{"compound": "monoclinic ZrO2", "system": "In atom occupying a Zr lattice site (In_Zr), charge +1, spin 1, about C1 symmetry, nucleus: O with 3 Zr at 2.10 to 2.17 Å and 1 O at 2.32 Å, 5.07 Å from the atom with the most spin", "method": "HSE", "remark": "a lower, rearranged state exists", "p-orbital spin population in the atom's PAW sphere [electrons]": 0.256}
{"compound": "monoclinic Ga2O3", "system": "Li atom occupying a Ga lattice site complexed with a Li atom occupying a Ga lattice site (Li_Ga–Li_Ga), charge -1, spin 1/2, on the Ga site with 4 O at a mean 1.84 Å and the Ga site with 4 O at a mean 1.84 Å, about C2 symmetry, nucleus: O with 2 Ga at 1.84 to 1.94 Å and 1 Li at 1.91 Å, with the most spin, mean of 2 alike", "method": "HSE", "p-orbital spin population in the atom's PAW sphere [electrons]": 0.415}
{"compound": "tetragonal TiSrO3", "space_group": "I4/mcm", "system": "W atom occupying a Ti lattice site (W_Ti), charge +1, spin 1/2, about C1 symmetry, nucleus: O with 1 Ti at 1.96 Å, 1 W at 1.97 Å and 2 Sr at 2.72 to 2.81 Å, 1.97 Å from the atom with the most spin", "method": "HSE", "remark": "some of the distortion may be the host's own", "p-orbital spin population in the atom's PAW sphere [electrons]": -0.004}
{"compound": "α-quartz SiO2", "space_group": "P3221", "system": "P on Si's site next to Zr on Si's site, charge 0, spin 1/2, about C1 symmetry, nucleus: O with 1 P at 1.60 Å and 1 Si at 1.63 Å, 1.6 Å from the atom with the most spin", "method": "HSE", "remark": "this charge is never the stable one", "p-orbital spin population in the atom's PAW sphere [electrons]": 0.022}
{"compound": "ZnO", "system": "Re atom occupying a Zn lattice site (Re_Zn), charge +3, spin 1, about C3v symmetry, nucleus: O with 1 Re at 1.86 Å and 3 Zn at 2.12 to 2.23 Å, 1.86 Å from the atom with the most spin, mean of 3 alike", "method": "HSE", "p-orbital spin population in the atom's PAW sphere [electrons]": 0.043}
{"compound": "BN", "space_group": "F-43m", "system": "Mn on B's site, charge -1, spin 5/2, about Td symmetry, nucleus: N with 3 B at 1.50 Å and 1 Mn at 1.86 Å, 1.86 Å from the atom with the most spin, mean of 4 alike", "method": "HSE", "p-orbital spin population in the atom's PAW sphere [electrons]": 0.032}
{"compound": "C", "space_group": "Fd-3m", "system": "single vacancy complexed with a substitutional Be atom (V_C–Be_C), charge -1, spin 1/2, about Cs symmetry, nucleus: Be with 3 C at 1.74 to 1.81 Å, part of the defect, 2.31 Å from the atom with the most spin", "method": "HSE", "p-orbital spin population in the atom's PAW sphere [electrons]": -0.027}
{"compound": "zircon-type ZrSiO4", "system": "N atom occupying an O lattice site complexed with a La atom occupying a Zr lattice site (N_O–La_Zr), charge +1, spin 1/2, about C1 symmetry, nucleus: O with 1 N at 1.37 Å, 1 Si at 1.75 Å and 1 Zr at 2.28 Å, 1.37 Å from the atom with the most spin", "method": "HSE", "remark": "a lower, rearranged state exists", "p-orbital spin population in the atom's PAW sphere [electrons]": 0.109}
{"compound": "beta-Si3N4", "system": "Ti atom occupying a Si lattice site complexed with a Mg atom occupying a Si lattice site (Ti_Si–Mg_Si), charge -1, spin 1/2, about C1 symmetry, nucleus: N with 3 Si at 1.73 to 1.77 Å, 2.85 Å from the atom with the most spin", "method": "HSE", "p-orbital spin population in the atom's PAW sphere [electrons]": 0.060}
{"compound": "GaN", "system": "F atom occupying a N lattice site complexed with a Ca atom occupying a Ga lattice site (F_N–Ca_Ga), charge 0, spin 1/2, about C1 symmetry, nucleus: N with 4 Ga at 1.93 to 1.96 Å, 1.96 Å from the atom with the most spin, the higher in isotropic coupling's size of 2 such", "method": "HSE", "remark": "this charge is never the stable one", "p-orbital spin population in the atom's PAW sphere [electrons]": 0.056}
{"compound": "m-HfO2", "system": "interstitial H complexed with a S atom occupying an O lattice site (H_i–S_O), charge 0, spin 1/2, on the O site with 3 Hf at a mean 2.08 Å, about C1 symmetry, nucleus: O with 3 Hf at 2.05 to 2.13 Å and 1 H at 2.20 Å, 2.2 Å from the atom with the most spin", "method": "HSE", "remark": "this charge is never the stable one", "p-orbital spin population in the atom's PAW sphere [electrons]": 0.033}
{"compound": "rutile TiO2", "space_group": "P42/mnm", "system": "Al on Ti's site next to interstitial H, charge +1, spin 1/2, about C1 symmetry, nucleus: O with 1 Al at 1.94 Å and 2 Ti at 2.14 to 2.16 Å, with the most spin", "method": "HSE", "p-orbital spin population in the atom's PAW sphere [electrons]": 0.701}